DFT results

A (11-20) slab of SrAuP (strontium gold phosphide) [No. 187] (8.6 Å thin film) was studied in r²SCAN, where its surface formation energy equals 0.85 J m-2.

Within r²SCAN+rVV10, BiSbV<sub>2</sub>O<sub>8</sub> [No. 82] is found to have a cell volume per atom of 12.2 Å3/atom.